First-principles data

Al(N(CH3)3) adsorbed on W(110) by rev-vdW-DF2 => smallest bond length between Al of the adsorbate and W of the surface 2.55 angstrom, internal Al-N bond length of the adsorbate 2.03 angstrom, internal C-N bond length of the adsorbate 1.49 angstrom